Calculated properties

Crystal; System; Theory; Remark; Result
gas-phase dissociative ionization e⁻ + CH2(SiMe3)2 → (CH3)2SiCH2Si(CH3)3 + CH3⁺ + 2 e⁻; parent molecule: bis(trimethylsilyl)methane; r2SCAN-D4//ωB97X-D3(BJ); not checked against measurements; thermochemical threshold energy at 0 K 13.75 eV
wurtzite AlN co-doped with Mg (8.33% of cation sites) and Zr (8.33% of cation sites); (0001) film at -3% biaxial strain, one quasi-random Al40Mg4Zr4N48 cell; DFT-LDA; not checked against measurements; "lattice constant a 3.063 Å; lattice constant c 5.080 Å"
gas-phase electron-impact dissociative ionization VCl3(NCO) + e⁻ → NCO⁺ + VCl3 + 2e⁻; -; PBE0-D3(BJ)//ωB97X-D3(BJ); not checked against measurements; thermochemical threshold energy at 0 K 14.93 eV
uncoated AlN(10-10) substrate; ordered monolayer of the thiol C8H18S (R-SH → RS* + H*, R = octyl, H* on a surface anion), 3.24 molecules per nm², 1 per cell; BEEF-vdW on rev-vdW-DF2 geometries; not checked against measurements; reaction energy per molecule (from the uncoated surface and the gas, negative if favourable) -3.35 eV